Computed values

Task: estimate the LAK result for triclinic Al2Si2S3O3 (space group P1, #1) (remark: doubtful: the cell and its end members may not have kept one structure).
Answer: energy of mixing from AlSiO3 and AlSiS3 in the P-31m structure 124.5 meV/atom